First-principles data

- ZrVSb, (100)-oriented film, about 8 Å thick (on the ordered crystal's own axes): DFT (PBEsol) electron work function 4.2 eV
- PbTe3 in P4/nmm, (100) surface, 11.2 Å film: r2SCAN meta-GGA electron work function 4.4 eV
- tetragonal WPd$_5$Cu$_4$ in #123, (110) surface plane, 5.9 Å film: optB88-vdW electron work function 5.1 eV
- tetragonal Mg$_2$Ag$_2$In in #127, (100) surface plane, 11.3 Å film: BLYP electron work function 3.4 eV